Calculated properties

formula  symmetry  case  method  remark  anisotropic ¹⁸³W hyperfine coupling constant b (A∥ = a + 2b) [MHz]
ZnGaInO4  P2/m  defect pair of a vacancy on the Zn sublattice and substitutional W on the In site, Ga and Zn ordered in rows, charge +2, spin 1/2, on the In site with 6 O at a mean 2.19 Å, about C1 symmetry, nucleus: W with 7 O at 1.80 to 2.38 Å, part of the defect, 4.26 Å from the atom with the most spin  HSE06  transition-metal guests' couplings missed their lab check; not fully relaxed; the isotropic part lacks core polarization; in a test radical the isotropic part was over 25% off the all-electron value  -0.05